{"compound": "(CH3)2NNH2* → N(CH3)2* + NH2* step on p-cymene-precovered Ru(0001) (0.6 cymene nm⁻²)", "system": "1.59 nm² cell, cymene: p-cymene", "method": "rev-vdW-DF2", "remark": "this method missed its lab check on clean surfaces' barriers; any barrier to entering the layer is left out", "energy of the transition state relative to the gas-phase reactant [eV]": -1.18}
{"compound": "hydrogen loss from adsorbed CH3CH(CH3)OH (CH3CH(CH3)OH* → CH3C(CH3)OH* + H*) on the Rh(111) slab carrying 1.9 preadsorbed C5H4Me groups per nm²", "system": "1.57 nm² cell", "method": "optB88-vdW//rev-vdW-DF2", "remark": "the same calculation in rev-vdW-DF2 missed its lab check on clean surfaces' barriers; any barrier to entering the layer is left out", "energy of the transition state relative to the gas-phase reactant [eV]": 0.04}
{"compound": "elementary step H2O2* → OOH* + H* on CO-covered Mo(110) with 12.5 preadsorbed CO per nm²", "system": "1.12 nm² cell", "method": "optB88-vdW//rev-vdW-DF2", "remark": "the same calculation in rev-vdW-DF2 missed its lab check on clean surfaces' barriers; the barrier may be far too high, as the path may not begin at the reactant's lowest pose; any barrier to entering the layer is left out; only an estimate, as no saddle converged; a reactant or product has no intact minimum", "energy of the transition state relative to the gas-phase reactant [eV]": 0.22}
{"compound": "reaction Ni(dmap)2* → Ni(dmap)* + dmap* on Ni/Si-terminated NiSi(111) precovered with 2.6 N(CH3)2 per nm²", "system": "1.54 nm² cell, dmap: 1-dimethylamino-2-propoxide", "method": "optB88-vdW//rev-vdW-DF2", "remark": "the same calculation in rev-vdW-DF2 missed its lab check on clean surfaces' barriers; the layer rearranges into a higher form than its reference, and a lower one may exist; any barrier to entering the layer is left out", "energy of the transition state relative to the gas-phase reactant [eV]": -2.78}
{"compound": "SiH2Cl2* → SiH2Cl* + Cl* step on Co/Si-terminated CoSi(100) carrying 3.2 preadsorbed N,N'-dimethylacetamidinate (Me-amd) ligands per nm²", "system": "1.56 nm² cell, Me-amd: N,N'-dimethylacetamidinate", "method": "rev-vdW-DF2", "remark": "this method missed its lab check on clean surfaces' barriers; the layer has a lower arrangement that the search missed; any barrier to entering the layer is left out", "energy of the transition state relative to the gas-phase reactant [eV]": -0.07}
{"compound": "reaction Ir(Me-amd)(CO)2* → Ir(CH3NC(CH3)NCH2)(CO)2* + H* on Ir(111) precovered with 11.2 Al per nm²", "system": "1.61 nm² cell, Me-amd: N,N'-dimethylacetamidinate", "method": "optB88-vdW//rev-vdW-DF2", "remark": "the same calculation in rev-vdW-DF2 missed its lab check on clean surfaces' barriers; the barrier may be far too high, as the path may not begin at the reactant's lowest pose; the search may have missed a lower arrangement of the layer; only an estimate, as no saddle converged", "energy of the transition state relative to the gas-phase reactant [eV]": -2.75}